Calculated properties

ZnSnSe2 (space group P3m1) by BEEF-vdW => mean atomic volume 31.3 A^3/atom